DFT results

With r2SCAN + SOC, we obtain for mobile holes (h⁺) in Li5ReN4 (Pmmn, no. 59) a largest ratio of power factor to scattering time at 300 K of 19 ×10¹⁰ W/(m K² s), a largest ratio of power factor to scattering time at 600 K of 32 ×10¹⁰ W/(m K² s) and a largest ratio of power factor to scattering time at 900 K of 35 ×10¹⁰ W/(m K² s). With HSE06 + SOC, we obtain for electrons in RbLi2(NH2)3 (Cmcm) a largest ratio of power factor to scattering time at 300 K of 2.9 ×10¹⁰ W/(m K² s), a largest ratio of power factor to scattering time at 600 K of 8.0 ×10¹⁰ W/(m K² s) and a largest ratio of power factor to scattering time at 900 K of 14 ×10¹⁰ W/(m K² s). With HSE06 + SOC, we obtain for holes in BaSr(CO3)2 (C2/c) a largest ratio of power factor to scattering time at 300 K of 11 ×10¹⁰ W/(m K² s), a largest ratio of power factor to scattering time at 600 K of 17 ×10¹⁰ W/(m K² s) and a largest ratio of power factor to scattering time at 900 K of 18 ×10¹⁰ W/(m K² s). Calculations on mobile holes (h⁺) in Na5WO4N (Cmc2_1, no. 36) with r2SCAN + SOC (remark: The holes are so heavy that they may hop rather than move in bands, which the calculation assumes) yield a largest ratio of power factor to scattering time at 300 K of 6.6 ×10¹⁰ W/(m K² s), a largest ratio of power factor to scattering time at 600 K of 8.4 ×10¹⁰ W/(m K² s) and a largest ratio of power factor to scattering time at 900 K of 9.4 ×10¹⁰ W/(m K² s). Calculations on electrons in YPS (Pnma) with r2SCAN + SOC (remark: The undoped crystal's own electrons and holes change the coefficient by 10 μV/K or more up to 10¹⁸ per cm³ at 600 K and up to 10¹⁹ at 900 K, and the second set's often at heavier doping and lower temperature too. Those values hang on the gap, and on giving electrons and holes the same relaxation time. r2SCAN usually makes a gap too narrow. HSE06 gives these bands a gap of 0.89 eV) yield a largest ratio of power factor to scattering time at 300 K of 8.9 ×10¹⁰ W/(m K² s), a largest ratio of power factor to scattering time at 600 K of 19 ×10¹⁰ W/(m K² s) and a largest ratio of power factor to scattering time at 900 K of 33 ×10¹⁰ W/(m K² s). With HSE06 + SOC, we obtain for holes in B-type Sc2O3 (C2/m) a largest ratio of power factor to scattering time at 300 K of 9.4 ×10¹⁰ W/(m K² s), a largest ratio of power factor to scattering time at 600 K of 25 ×10¹⁰ W/(m K² s) and a largest ratio of power factor to scattering time at 900 K of 37 ×10¹⁰ W/(m K² s). Calculations on holes in C4H6N11NaO2 (C2/c) with HSE06 + SOC yield a largest ratio of power factor to scattering time at 300 K of 5.6 ×10¹⁰ W/(m K² s), a largest ratio of power factor to scattering time at 600 K of 9.2 ×10¹⁰ W/(m K² s) and a largest ratio of power factor to scattering time at 900 K of 11 ×10¹⁰ W/(m K² s). With HSE06 + SOC, we obtain for conduction electrons in ZrIrBi (F-43m, no. 216) a largest ratio of power factor to scattering time at 300 K of 1.3 ×10¹⁰ W/(m K² s), a largest ratio of power factor to scattering time at 600 K of 3.6 ×10¹⁰ W/(m K² s) and a largest ratio of power factor to scattering time at 900 K of 9.1 ×10¹⁰ W/(m K² s). Calculations on conduction electrons in lead(II) zirconate (Pba2, no. 32) with HSE06 + SOC yield a largest ratio of power factor to scattering time at 300 K of 7.8 ×10¹⁰ W/(m K² s), a largest ratio of power factor to scattering time at 600 K of 21 ×10¹⁰ W/(m K² s) and a largest ratio of power factor to scattering time at 900 K of 35 ×10¹⁰ W/(m K² s). Calculations on conduction electrons in AgCd2AlTe4 (I-42m, no. 121) with HSE06 + SOC yield a largest ratio of power factor to scattering time at 300 K of 1.4 ×10¹⁰ W/(m K² s), a largest ratio of power factor to scattering time at 600 K of 3.7 ×10¹⁰ W/(m K² s) and a largest ratio of power factor to scattering time at 900 K of 7.9 ×10¹⁰ W/(m K² s). With r2SCAN + SOC, we obtain for conduction electrons in CuScSb2S5 (Cmc2_1, no. 36) (remark: The undoped crystal's own electrons and holes change the coefficient by 10 μV/K or more up to 10¹⁸ per cm³ at 900 K, and the second set's often at heavier doping and lower temperature too. Those values hang on the gap, and on giving electrons and holes the same relaxation time. r2SCAN usually makes a gap too narrow. HSE06 gives these bands a gap of 1.53 eV) a largest ratio of power factor to scattering time at 300 K of 6.0 ×10¹⁰ W/(m K² s), a largest ratio of power factor to scattering time at 600 K of 18 ×10¹⁰ W/(m K² s) and a largest ratio of power factor to scattering time at 900 K of 29 ×10¹⁰ W/(m K² s). With HSE06 + SOC, we obtain for conduction electrons in Mg2Sn2As3P (C2, no. 5) a largest ratio of power factor to scattering time at 300 K of 2.1 ×10¹⁰ W/(m K² s), a largest ratio of power factor to scattering time at 600 K of 17 ×10¹⁰ W/(m K² s) and a largest ratio of power factor to scattering time at 900 K of 47 ×10¹⁰ W/(m K² s).